Simulation summary

monoclinic ZrO2 (P21/c), N on O's site next to a vacancy of O by HSE06 (remark: N_O–v_O(+6) may not be converged) → binding energy of the complex (positive means attraction) for N_O^{4+} + V_O^{2+} ⇌ (N_O-V_O)^{6+} -0.69 eV
monoclinic gallia, substitutional copper on the gallium site (Cu_Ga), site 4i at 0.34 0 0.19 by r2SCAN with HSE06 band edges (remark: further charges may be stable) → unpaired electron count at charge 0 2, unpaired electron count at charge -1 1
bulk 2H-tungsten(IV) selenide, interstitial manganese (Mn_i) diffusion, +2 charge state, unpaired electrons: 5 by r2SCAN (remark: this method missed its lab check) → (0 0 1) in-plane migration barrier 0.80 eV
Ba-Pd-Sn compound BaPd3Sn2 (#183), (11-21) surface, Pd-terminated, with Pd2Sn2 beneath and, on the other side, Ba-terminated, with Pd2Sn2 beneath by r2SCAN → average surface energy 0.67 J/m², mean surface stress (f_xx + f_yy)/2 (tension positive) 1.3 N/m
titanium nickel antimonide Ti3Ni4Sb4 (#121), (001) surface, terminated by a half layer of Ni, with TiSb2 beneath by r2SCAN → vacuum work function 4.22 eV
(001) B-type terbium pyrosilicate surface, O-terminated, with O, O and Si beneath by r2SCAN (remark: 4f levels left out) → calculated surface band gap 4.98 eV
(001) lead hexafluorozirconate surface (#67), Pb-terminated, with 4 F beneath by r2SCAN → mean in-plane tensile surface stress 0.7 N/m
indium gallium zinc oxide (#10), lithium-tin pair (Li_Zn–Sn_In), an ordered alloy by r2SCAN → binding energy of the complex (positive means attraction) for Li_Zn^{-} + Sn_In^{+} ⇌ (Li_Zn-Sn_In)^{0} 0.35 eV
(102) Cu3In3SiSe8 surface (#81), Se-terminated, with Cu and In2Se3 beneath by r2SCAN+rVV10 → vacuum work function 5.11 eV
ScVTe2O8 (#14), small electron polaron by r2SCAN+rVV10 → energy gain of the trapped state over the delocalized state 0.67 eV, trap level below the conduction band edge 1.66 eV, lattice deformation energy 0.99 eV, hopping activation energy E_a 0.29 eV
SrZn2(AsO4)2 (#14), substitutional silicon on the arsenic site (Si_As), site 4e at 0.06 0.08 0.75 by r2SCAN with HSE06 band edges (remark: further charges may be stable) → unpaired electron count at charge 0 1, unpaired electron count at charge -1 0.00
iron boride Fe5B3 (#140), (101) surface, terminated by a half layer of B, with Fe, B and Fe beneath by r2SCAN → site-projected magnetic moment of the outermost Fe atoms 2.78 μB